Calculated properties

Crystal  Space group  Theory  Result
PtVTe4  P2/m, #10  r2SCAN+rVV10  Te 5p orbital occupancy per atom 4.2; occupied Te 5p band centre relative to EF -2.96 eV
Ag2BiSnSe4  R3m, #160  r2SCAN  Ag 4d orbital occupancy per atom 9.8; occupied Ag 4d band centre relative to EF -3.64 eV; Bi 6s orbital occupancy per atom 2.0; occupied Bi 6s band centre relative to EF -10.74 eV; Bi 6p orbital occupancy per atom 2.4; Sn 5s orbital occupancy per atom 1.8
Tl4IBr3  Cmmm, #65  r2SCAN+rVV10  Tl 6s orbital occupancy per atom 2.0; band center ε_6s − E_VBM of occupied Tl states -4.10 eV; Tl 6p orbital occupancy per atom 0.8; I 5p orbital occupancy per atom 5.2; band center ε_5p − E_VBM of occupied I states -1.76 eV; Br 4p orbital occupancy per atom 5.4
C2H5ClN6PbS  P2_1/c, #14  r2SCAN+rVV10  Cl 3p orbital occupancy per atom 5.6; band center ε_3p − E_VBM of occupied Cl states -2.23 eV
La2AuZn3  Pmm2, #25  r2SCAN  La 5d orbital occupancy per atom 2.6; occupied La 5d band centre relative to EF -2.09 eV; La 4f orbital occupancy per atom 0.2; occupied La 4f band centre relative to EF -1.47 eV; Au 5d orbital occupancy per atom 9.6; occupied Au 5d band centre relative to EF -5.00 eV
Tl2PtU3O12  R-3m, #166  r2SCAN  Tl 6s orbital occupancy per atom 1.9; band center ε_6s − E_VBM of occupied Tl states -3.70 eV; Tl 6p orbital occupancy per atom 0.3; band center ε_6p − E_VBM of occupied Tl states -2.89 eV; Pt 5d orbital occupancy per atom 7.4; band center ε_5d − E_VBM of occupied Pt states -3.70 eV
SrAu5Si2Bi  P4/mmm, #123  r2SCAN  Au 5d orbital occupancy per atom 9.7; occupied Au 5d band centre relative to EF -4.94 eV; Si 3p orbital occupancy per atom 3.3; occupied Si 3p band centre relative to EF -3.66 eV; Bi 6s orbital occupancy per atom 1.9; occupied Bi 6s band centre relative to EF -11.21 eV
La4CoIn  C2/m, #12  r2SCAN  La 5d orbital occupancy per atom 2.3; occupied La 5d band centre relative to EF -1.38 eV; La 4f orbital occupancy per atom 0.2; occupied La 4f band centre relative to EF -1.16 eV; Co 3d orbital occupancy per atom 7.9; occupied Co 3d band centre relative to EF -1.89 eV
Eu4Bi3  I-43d, #220  r2SCAN+rVV10  Eu 5d orbital occupancy per atom 1.5; Eu 4f orbital occupancy per atom 6.8; occupied Eu 4f band centre relative to EF -0.26 eV; Bi 6s orbital occupancy per atom 1.5; occupied Bi 6s band centre relative to EF -10.18 eV; Bi 6p orbital occupancy per atom 3.7
Y2ScAl3  P4/mmm, #123  r2SCAN  Y 4d orbital occupancy per atom 2.3; occupied Y 4d band centre relative to EF -2.17 eV; Sc 3d orbital occupancy per atom 1.9; occupied Sc 3d band centre relative to EF -1.93 eV; Al 3p orbital occupancy per atom 2.2; occupied Al 3p band centre relative to EF -2.48 eV
Hf2CoCuSn2  P3m1, #156  r2SCAN  Hf 5d orbital occupancy per atom 3.2; occupied Hf 5d band centre relative to EF -2.82 eV; Co 3d orbital occupancy per atom 8.0; occupied Co 3d band centre relative to EF -1.89 eV; Cu 3d orbital occupancy per atom 9.7; occupied Cu 3d band centre relative to EF -4.23 eV
C8H14N18  P2_1/c, #14  r2SCAN+rVV10  C 2p orbital occupancy per atom 2.7; band center ε_2p − E_VBM of occupied C states -5.50 eV; H 1s orbital occupancy per atom 0.6; band center ε_1s − E_VBM of occupied H states -6.42 eV; N 2p orbital occupancy per atom 3.1; band center ε_2p − E_VBM of occupied N states -4.40 eV